Crystal, Symmetry, Theory, Remark, Heat of formation [eV/atom]
Si2Y, #12, DFT-PBEsol, -, -0.6
NiV, #38, DFT-PBEsol, -, -0.1
Co4LaNb, #216, DFT-r2SCAN, -, 0.3
GeO6TaY, #149, N12, -, -2.7
HfN2Zn, #156, DFT (LDA), -, -1.2
Cu2HfTe3, #11, HSE06+D3(BJ), -, -0.5
Al4As4BSb, #160, TM, doubtful: it includes the strain energy of another functional's geometry, -0.1
Mo2S6V, #12, SevenNet-l3i5 (machine-learned potential), doubtful: it includes the strain energy of another functional's geometry, -0.7